Calculated properties

| Crystal | System | Method | Remark | Result |
|---|---|---|---|---|
| a Si dangling bond (backed by two Si and one O) near the interface of SiO2 on Si0.75Ge0.25(001) strained to Si | 0.7 Å into the Si0.75Ge0.25 from interface 2, total charge 0, reaction: Si-H → bare Si + H in a nearby bond | r2SCAN + harmonic transition-state theory | one path at one site in one model; only H's modes are counted; no tunnelling; the same calculation in HSE06 missed its lab check | kinetic isotope effect on the forward rate, hydrogen over deuterium (at 125 °C) 2.0; kinetic isotope effect on the forward rate, hydrogen over deuterium (at 400 °C) 1.7; kinetic isotope effect on the reverse rate, hydrogen over deuterium (at 125 °C) 1.6; kinetic isotope effect on the reverse rate, hydrogen over deuterium (at 400 °C) 1.5 |
| an O vacancy near the interface of amorphous HfO2 on amorphous In3GaZn2O8 | 0.1 Å into the amorphous HfO2 from interface 1, total charge +1, reaction: H in the O vacancy → the vacancy + H on a nearby anion | r2SCAN + harmonic transition-state theory | one path at one site in one model; only H's modes are counted; no tunnelling; not checked against measurements | kinetic isotope effect on the forward rate, hydrogen over deuterium (at 125 °C) 1.9; kinetic isotope effect on the forward rate, hydrogen over deuterium (at 400 °C) 1.6 |